Simulation summary

MoPt4 [I4/m] (-0.5% biaxial strain parallel to (001)) was studied in PBEsol, where its volume per atom equals 14.9 A^3/atom.